According to GGA-PBEsol, Mg₂Sc₄SnSi₃ [Amm2] has a formation energy per atom of -0.66 eV atom⁻¹. According to GGA-PBEsol, a neutral Oᵢ center in RbAgBr₃ [I4/m] (30-atom cell) has an electronic density of states near the Fermi level (within about 0.4 eV) of 0.266 states/eV per atom.